Computed values

We ran r2SCAN+U+rVV10 on VAl2Cl8 in C2/c and found that its C11 is 27.7 GPa, its C12 is 10.4 GPa, its C13 is 10.4 GPa, its C22 is 14.5 GPa, its C23 is 6.5 GPa and its C33 is 27.4 GPa.
When AlZnGe2As4 in Fmm2 is calculated with DFT (r2SCAN), the C11 is 96.3 GPa, the C12 is 50.0 GPa, the C13 is 32.5 GPa, the C22 is 120 GPa, the C23 is 60.1 GPa and the C33 is 79.1 GPa.
We ran DFT (r2SCAN) on thallium triborate in C2/c and found that its C44 is 43.6 GPa, its C55 is 63.4 GPa, its C66 is 82.0 GPa, its C15 is -58.4 GPa, its C25 is -27.2 GPa and its C35 is -34.6 GPa.
We ran DFT (r2SCAN) on Ni3Co in Cmmm and found that its C11 is 412 GPa, its C12 is 175 GPa, its C13 is 79.8 GPa, its C22 is 308 GPa, its C23 is 164 GPa and its C33 is 414 GPa.